We ran r²SCAN on an O atom (bonded to 3 Ga at 1.87 to 1.90 Å) in amorphous indium-gallium oxide (1:5 In:Ga) (quenched structure 5, no defects) (remark: such values missed their lab check; a learned potential made the glass) and found that its quadrupole coupling C_Q of ¹⁷O is 5.60 MHz and its field-gradient asymmetry η is 0.48. When missing oxygen atom in amorphous In-Al oxide with an In-to-Al atomic ratio of 2:1 (average over sites, Fermi energy at the conduction band bottom, with respect to ½O2) is calculated with HSE06 (remark: a learned potential made the glass; not checked against measurements), the formation energy (charge +2) is 3.11 eV. We ran PBEsol on r2SCAN geometries on an Ru atom inserted into amorphous GeO2 (E_F halfway between the valence and conduction band edges) (remark: not checked against measurements; a learned potential made the glass; a higher charge may be more stable) and found that its most stable charge state is 1 e. We ran r2SCAN+rVV10 on Pca2₁ Hf0.25Zr0.75O2 with 3.12% Ge on the cation sites (no applied stress, one quasirandom Zr24Hf7GeO64 supercell, single-domain homogeneous reversal by way of the T phase (P4_2/nmc)) and found that its mean travel of the anions relative to the cations is 0.529 Å and its effective charge of an anion over its travel is -1.95 e. When a Ga atom (bonded to 5 O; 3.84 Å from the defect) at interstitial H (charge -1; as H on metal; nearest metals Ga at 1.6 Å, Ga at 1.6 Å, Ga at 2.5 Å, Ga at 3.1 Å and Ga at 3.3 Å) in amorphous In-Ga-Zn oxide (In:Ga:Zn = 1:4:1) is calculated with HSE06 on r2SCAN geometries (remark: such values missed their lab check; a learned potential made the glass; usually not the lowest form at this charge; includes a lasting rearrangement of the glass), the quadrupole coupling C_Q of ⁷¹Ga is 17.5 MHz. When the reaction B-O + HCl → B-Cl + H-O of one molecule with one B-O bond in Si30B8O72 glass (a borosilicate with cation ratio B:Si = 4:15) (at one 1.36 Å bond of the attacked BO3 unit, selected for low transition-state energy, the leaving O bridging 1 B and 1 Si at an angle of 138°) is calculated with PBE0-D3(BJ) on r2SCAN+rVV10 geometries (remark: the glass is a bond-switching model; the attacked bond doesn't fully break), the computed gap of the cell at Γ (at the transition state) is 7.09 eV and the computed gap of the cell at Γ (in the product) is 7.14 eV. We ran r2SCAN ΔSCF on r2SCAN+rVV10 geometries on a C atom (bonded to O and 2 C; one of 2 alike) of intact adsorbed hexafluoroacetylacetone (enol) on amorphous Al2O3 with a surface fluorine density of 7.2 nm⁻² (coverage = 0.90/nm2) (remark: its lab check passed, but had no case like this; one small patch, and a learned potential made the glass; the surface is metastable, as it has a lower form; less sure, as electrons probably drifted into a level that the hole pulls down) and found that its core-level C 1s binding energy (from the vacuum level of the adsorbate-free surface, calibrated to one measured line) is 294.50 eV. We ran r2SCAN with half a core hole on a hydroxyl's O at interstitial H (charge +1) in amorphous multicomponent oxide with In, Ga and Zn cations in a mole ratio of 3:1:2 (remark: such values missed their lab check; a learned potential made the glass; some sites aren't minima in HSE06; some sites include a lasting rearrangement of the glass) and found that its centroid of the O K-edge absorption (over 528 to 548 eV, with 1 eV broadening, calibrated to ZnO's measured peak, mean over the 9 sites where it's bonded to 2 In and 1 Zn) is 539.99 eV, its centroid of the O K-edge absorption (over 528 to 548 eV, with 1 eV broadening, calibrated to ZnO's measured peak, mean over the 6 sites where it's bonded to 3 In) is 539.73 eV, its shift of the onset of the O K-edge absorption (relative to the same atom without the defect, mean over 29 sites) is 2.14 eV, its shift of the onset of the O K-edge absorption (relative to the same atom without the defect, lowest of 29 sites) is 1.00 eV, its shift of the onset of the O K-edge absorption (relative to the same atom without the defect, highest of 29 sites) is 3.40 eV and its scatter (1σ) of the shift of the onset of the O K-edge absorption (over 29 sites) is 0.45 eV.